DFT results

According to LDA, a two-dimensional structure of molybdenum(IV) selenide (MoSe₂) (bilayer, parallel stacking, Se over Se) has a calculated minimum direct band gap of 1.536 eV.